crystal & symmetry & system & theory & result & lab value \\
\hline
(110)-oriented LaPd$_2$Tl surface & Fm-3m & - & DFT-r2SCAN & specific surface energy 0.69 J/m2 & - \\
(0001)-oriented K$_3$Ag$_3$Bi$_2$ surface & R-3m & - & HSE06, with the vacuum from r2SCAN+rVV10 & ionisation energy calculated with HSE06 3.27 eV; HSE06 electron affinity 1.79 eV & - \\
Ca4Rh3H12 & Im-3m & (100) surface & r2SCAN+rVV10 & specific surface energy 1.28 J/m2 & - \\
alpha-germanium selenide & - & - & r2SCAN+D4 & density 5.25 g/cc; signed distance to the hull of all other phases (positive above) 18 meV atom⁻¹ & density = 5.6 g/cm³ \\